r²SCAN+rVV10 with HSE06 band edges gives a Fe-for-Cu substitution in Cu$_{2}$HgGeTe$_{2}$Se$_{2}$ in C2 (in the growth that favours it most) (remark: further charges may be stable) a formation energy with Fermi level at valence band top (charge +1) of 0.18 eV.

r²SCAN with HSE06 band edges predicts that a Zr-for-Sc substitution in Y$_{2}$ScN$_{3}$ in P$\bar{3}$m1 (in the growth that favours it most) (remark: further charges may be stable; Its formation energy is below zero at every Fermi level, so either the crystal takes up this defect in bulk, or a competing phase that would limit it isn't listed) has a formation energy with Fermi level at valence band top (charge +1) of -1.61 eV and a formation energy with Fermi level at valence band top (charge 0) of -0.62 eV.

r²SCAN with HSE06 band edges gives H at an interstitial site in hexagonal perovskite Ba$_{5}$Ta$_{4}$O$_{15}$ (in the growth that favours it most) a formation energy with Fermi level at valence band top (charge +1) of -2.31 eV and a formation energy with Fermi level at valence band top (charge -1) of 6.07 eV.

r²SCAN with HSE06 band edges predicts that H vacancy in CaH2P2O7 in C2/c (in the growth that favours it most) (remark: further charges may be stable) has a formation energy with Fermi level at valence band top (charge 0) of 1.93 eV and a formation energy with Fermi level at valence band top (charge -1) of 3.76 eV.

r²SCAN+rVV10 with HSE06 band edges predicts that As vacancy in SiAs4Se8 in F-43m (in the growth that favours it most) (remark: further charges may be stable) has a formation energy with Fermi level at valence band top (charge +1) of 0.91 eV, a formation energy with Fermi level at valence band top (charge -1) of 1.42 eV, a formation energy with Fermi level at valence band top (charge -2) of 1.87 eV and a formation energy with Fermi level at valence band top (charge -3) of 2.39 eV.

r²SCAN with HSE06 band edges gives an As-for-Se substitution in Na$_{2}$PtSe$_{2}$ in Cmc2$_{1}$ (site 4a at 0 0.22 0.5, in the growth that favours it most) (remark: further charges may be stable) a formation energy with Fermi level at valence band top (charge 0) of 1.17 eV and a formation energy with Fermi level at valence band top (charge -1) of 2.23 eV.

r²SCAN with HSE06 band edges predicts that the Si self-interstitial in Si$_{5}$O(PO$_{4}$)$_{6}$ in R$\bar{3}$ (in the growth that favours it most) has a formation energy with Fermi level at valence band top (charge +4) of -2.40 eV, a formation energy with Fermi level at valence band top (charge +2) of -1.48 eV, a formation energy with Fermi level at valence band top (charge +1) of 2.82 eV, a formation energy with Fermi level at valence band top (charge 0) of 6.48 eV, a formation energy with Fermi level at valence band top (charge -1) of 12.47 eV and a formation energy with Fermi level at valence band top (charge -2) of 19.16 eV.

r²SCAN with HSE06 band edges gives a N-for-S substitution in wurtzite-stannite Cu$_{2}$CdGeS$_{4}$ (site 2a at 0 0.7 0.35, in the growth that favours it most) (remark: further charges may be stable) a formation energy with Fermi level at valence band top (charge 0) of 2.77 eV and a formation energy with Fermi level at valence band top (charge -1) of 3.26 eV.

r²SCAN with HSE06 band edges predicts that In vacancy in InAlP2 in P-4m2 (in the growth that favours it most) has a formation energy with Fermi level at valence band top (charge +3) of 1.51 eV, a formation energy with Fermi level at valence band top (charge +2) of 2.21 eV, a formation energy with Fermi level at valence band top (charge +1) of 2.65 eV, a formation energy with Fermi level at valence band top (charge 0) of 3.94 eV, a formation energy with Fermi level at valence band top (charge -1) of 4.57 eV and a formation energy with Fermi level at valence band top (charge -2) of 5.60 eV.

r²SCAN with HSE06 band edges predicts that a Ga-for-Ge substitution in K$_{2}$GeF$_{6}$ in P$\bar{3}$m1 (in the growth that favours it most) (remark: further charges may be stable) has a formation energy with Fermi level at valence band top (charge 0) of 0.33 eV and a formation energy with Fermi level at valence band top (charge -1) of 3.79 eV.

r²SCAN with HSE06 band edges gives a Bi-site vacancy in Sr$_{4}$Bi$_{2}$O$_{9}$ in P2$_{1}$/c (site 2b at 0.5 0 0, in equilibrium with the phases into which the crystal would decompose) (remark: further charges may be stable) a formation energy with Fermi level at valence band top (charge -3) of 10.25 eV and a formation energy with Fermi level at valence band top (charge -5) of 14.47 eV.

r²SCAN with HSE06 band edges predicts that the S self-interstitial in MgHgS$_{2}$ in P3m1 (in the growth that favours it most) (remark: further charges may be stable) has a formation energy with Fermi level at valence band top (charge +2) of 0.31 eV, a formation energy with Fermi level at valence band top (charge +1) of 0.82 eV, a formation energy with Fermi level at valence band top (charge 0) of 1.30 eV, a formation energy with Fermi level at valence band top (charge -1) of 3.73 eV and a formation energy with Fermi level at valence band top (charge -2) of 5.42 eV.